First-principles data

Formula	Symmetry	System	Method	Remark	Surface energy γ [J/m^2]
tetragonal Cu<sub>8</sub>Ge(1 1 0) surface	I4/mmm, No. 139	10.7 Å film	DFT (PBEsol)	-	1.9
tetragonal Ta<sub>4</sub>Ir(1 1 0) surface	I4/m, No. 87	10.1 Å film	vdW-DF2	doubtful: it includes the strain energy of another functional's geometry	3.0
TaN	I41md	(110) surface, 5.1 Å film	r2SCAN+SOC	doubtful: it includes the strain energy of another functional's geometry	3.2
trigonal Ba<sub>2</sub>CdZnO<sub>2</sub>S<sub>2</sub>(11-20) surface	P3m1, No. 156	4.1 Å film	r2SCAN+rVV10	-	0.6
monoclinic Ca<sub>4</sub>PdIn(0 0 1) surface	C2/c, No. 15	5.6 Å film	MACE-MPA-0 (machine-learned potential)	-	0.5
tetragonal Co<sub>4</sub>Zn(1 0 1) surface	I4/m, No. 87	8.9 Å film	DFT (PBEsol)	-	2.8
orthorhombic rubidium permanganate(0 0 1) surface	Pnma, No. 62	7.6 Å film	optPBE-vdW	doubtful: it includes the strain energy of another functional's geometry	0.2
tetragonal MoRh<sub>2</sub>Cu(1 0 0) surface	I4/mmm, No. 139	5.8 Å film	BEEF-vdW	doubtful: it includes the strain energy of another functional's geometry	2.4
Ta2Ru3IrAl2	P4mm	(110) surface, 8.7 Å film	PET-OMAD-S (machine-learned potential)	-	2.3
Mg2ZrRh	I4/mmm	(100) surface, 6.4 Å film	DFT (r2SCAN)	-	1.3
Ni2AgIn2	P3m1	(11-20) surface, 8.6 Å film	PET-OMat-S (machine-learned potential)	-	0.9
Rb2VCl3F	Immm	(100) surface, 8.4 Å film	AM05	not the ground state; doubtful: it includes the strain energy of another functional's geometry	0.3
tetragonal TaWAu(1 0 0) surface	P4/nmm, No. 129	6.6 Å film	hybrid DFT (HSE06)	doubtful: it includes the strain energy of another functional's geometry	2.7
tetragonal V<sub>8</sub>Au(1 0 1) surface	I4/mmm, No. 139	8.7 Å film	hybrid DFT (HSE06)	doubtful: it includes the strain energy of another functional's geometry	2.6
Nb6WRh	I4/mmm	(100) surface, 11.4 Å film	r2SCAN+SOC	doubtful: it includes the strain energy of another functional's geometry	2.5
rhombohedral YGaSe<sub>2</sub>(11-20) surface	R-3m, No. 166	6.0 Å film	PET-OMat-S (machine-learned potential)	-	0.7